Simulation summary

SrRh12B6 in R-3m; r2SCAN meta-GGA; field gradient Vzz (Sr): -1.84 ×10²¹ V/m²; field gradient's asymmetry (Sr): 0.00; quadrupole coupling size (Sr): 13.6 MHz; highest NQR line (Sr): 2.27 MHz; field gradient Vzz (B): 0.57 ×10²¹ V/m²; field gradient's asymmetry (B): 0.75